vacant Ti site on the Si–Ti-terminated (001) surface of TiSi2 in the C49 structure, surface reconstruction not considered | RPBE + transition-state theory with r2SCAN vibrations (remark: the same calculation in r2SCAN missed its lab check on pure metals' adatoms; a lower path may exist; a lower form of the defect may exist; may not be converged with the cell's size; uses lower magnetic states in which it wasn't relaxed; this ideal face wouldn't be stable in equilibrium) | log10 of the surface mass-transport diffusivity δD (cm³/s) at 100 °C along [100], stoichiometric crystal -44.8 | log10 of the surface mass-transport diffusivity δD (cm³/s) at 300 °C along [100], stoichiometric crystal -31.9 | log10 of the surface mass-transport diffusivity δD (cm³/s) at 400 °C along [100], stoichiometric crystal -28.3
Si_ad on Si-terminated IrSi(011) (MnP type), ideal surface with the energetically preferred termination | PBEsol + transition-state theory with r2SCAN vibrations (remark: the same calculation in r2SCAN missed its lab check on pure metals' adatoms; the perfect crystal would probably distort at 0 K; the crystal distorts easily, so it may depend on the cell; may not be converged with the cell's size) | log10 of the surface-layer thickness–diffusivity product for mass transport (δD, cm^3 s^-1), 100 °C, across [100], at exact stoichiometry -27.1 | log10 of the surface-layer thickness–diffusivity product for mass transport (δD, cm^3 s^-1), 300 °C, across [100], at exact stoichiometry -21.3 | log10 of the surface-layer thickness–diffusivity product for mass transport (δD, cm^3 s^-1), 400 °C, across [100], at exact stoichiometry -19.6
Si vacancy on Ni/Si-terminated fluorite NiSi2(110), surface reconstruction not considered | RPBE + transition-state theory with r2SCAN vibrations (remark: the same calculation in r2SCAN missed its lab check on pure metals' adatoms; which defect holds an off-stoichiometry is unsure; this ideal face wouldn't be stable in equilibrium) | log10 of the surface mass-transport diffusivity δD (cm³/s) at 100 °C along [-110], stoichiometric crystal -32.9 | log10 of the surface mass-transport diffusivity δD (cm³/s) at 300 °C along [-110], stoichiometric crystal -24.3 | log10 of the surface mass-transport diffusivity δD (cm³/s) at 400 °C along [-110], stoichiometric crystal -22.0